EAM (force field) run on Ni2Cu3 (space group C2/m, #12), -2.4% biaxial strain in the (001) plane finished: energy relative to the unstrained structure = 10.02 meV per atom, mean in-plane stress σ_∥ (positive = tensile) = -6.010 GPa
SCAN run on WMoS4, sheet, -1.5% uniaxial strain along a shortest lattice vector finished: electron affinity = 4.23 eV
PET-OMAD-S (machine-learned potential) run on BiNbAs2I2 (space group Imm2) finished: atomic volume = 31.0 Å³/atom
SCAN run on Ge2ZrHfO6 (space group Amm2), on the lattice of Ge2ZrTiO6 finished: harmonic mean of the directional hole effective masses = 0.761 mₑ
PBEsol run on HfZrTi2O8 (space group Imm2, #44), +0.8% biaxial strain in the (001) plane finished: harmonic mean of the directional hole effective masses = 2.397 mₑ, energy relative to the unstrained structure = 1.400 meV per atom, mean in-plane stress σ_∥ (positive = tensile) = 2.702 GPa
MACE-MPA-0 (machine-learned potential) run on Mg4GeHfO8 (space group P3m1, #156) finished: lowest Γ-point phonon frequency excluding acoustic modes (imaginary reported as negative) = 24.92 cm-1
PBEsol run on LaLuO3 (space group R-3c, #167), at 8 GPa finished: harmonic mean of the directional hole effective masses = 0.928 mₑ
CHGNet 0.3.0 (machine-learned potential) run on Mn6AlGaC2 (space group Fm-3m, #225), -1.6% uniaxial strain along [111] finished: energy relative to the unstrained structure = 0.573 meV per atom, tension-positive uniaxial stress = -0.967 GPa
GW (G0W0@PBE) run on ScAlN2 (space group P3m1) finished: calculated lowest direct bandgap = 4.365 eV
r2SCAN+D3(BJ) run on In8Te3Se3S2 (space group Pm, #6), -1% biaxial strain in the (001) plane finished: energy relative to the unstrained structure = 1.618 meV per atom, mean in-plane stress σ_∥ (positive = tensile) = -0.820 GPa
r2SCAN run on LiAuSb (space group P-43m, #215) finished: atomic volume = 22.3 Å³/atom
LDA run on Si2N2O (space group Cmc21), -2% uniaxial strain along [100] finished: energy relative to the unstrained structure = 4.153 meV per atom, tension-positive uniaxial stress = -5.376 GPa
PBE run on NaLi3C2O6 (space group C2/m, #12), at 4 GPa (remark: doubtful) finished: harmonic mean of the directional hole effective masses = 2.675 mₑ
PET-OMat-S (machine-learned potential) run on PdAg2Sn (space group Fm-3m, #225) finished: atomic volume = 18.5 Å³/atom
PBE run on SnSSe, freestanding sheet finished: ionisation energy = 6.20 eV
PET-OMat-S (machine-learned potential) run on WMo3N4 (space group P-3m1), +4.5% biaxial strain in the (0001) plane finished: energy relative to the unstrained structure = 79.04 meV per atom, mean in-plane stress σ_∥ (positive = tensile) = 25.12 GPa
PBEsol+SOC run on breithauptite (NiSb) (space group P63/mmc), -1% biaxial strain in the (0001) plane finished: calculated bandgap energy = 0.00 eV
r2SCAN run on BaRbFe4As4 (space group Cmmm, #65), spins ferromagnetic finished: net magnetization = 0.86 μB/atom
LDA run on BaGd (space group Pm-3m, #221) finished: formation energy = 0.28 eV per atom
SevenNet-l3i5 (machine-learned potential) run on Pb2HfSnO6 (space group I4/m, #87), +1.6% biaxial strain in the (100) plane, other dimensions held finished: energy relative to the unstrained structure = 7.934 meV per atom, mean in-plane stress σ_∥ (positive = tensile) = 5.439 GPa
PBEsol run on HfCo6Ge6 (space group P6/mmm, #191) finished: lattice parameter a = 4.988 Å, cell parameter along the c axis = 7.705 Å, ρ = 9.682 g cm⁻³, mean distance to the closest neighbouring atom = 2.429 Å
PBE run on HfMoTi2O8 (space group P422, #89) finished: ρ = 6.699 g cm⁻³, mean distance to the closest neighbouring atom = 1.945 Å, lattice parameter a = 5.020 Å, cell parameter along the c axis = 4.900 Å, mean bond length between the Mo site and its 8 nearest neighbours = 2.158 Å
MACE-MPA-0 (machine-learned potential) run on SnSiGe2O8 (space group C2/m, #12), C2/m order with 33% unlike pairs finished: compression modulus = 208 GPa
optB88-vdW run on 1T-HfS2, +2.25% shear strain between [1-100] and [11-20] finished: energy relative to the unstrained structure = 2.070 meV per atom, stress in shear = 1.320 GPa